Computed values

With transition-state theory on ωB97M-V//r2SCAN+rVV10, we obtain for the reaction O-H* + HfCl4 → O-HfCl3* + HCl at a full inhibitor layer of butyltrihydroxysilane (bound by Si(nBu)(OH)3 + OH* → SiC4H11O3* + H2O; 4.2 per nm²), less one molecule per cell, on amorphous HfO2 with 6.7 OH per nm² (1.19 nm² cell, gas at 10 Pa) (remark: not checked against measurements; from a constrained structure, not a true saddle; one patch of a glass that a learned potential made; the reference layer relaxed to a lower form; with estimated vibrations) a Arrhenius activation energy of the reaction from the adsorbed state (250 °C) of 0.96 eV, a log10 of the rate constant of the reaction from the adsorbed state in s⁻¹ (250 °C) of 3.0 and a log10 of the reaction probability per collision (250 °C) of 0.0.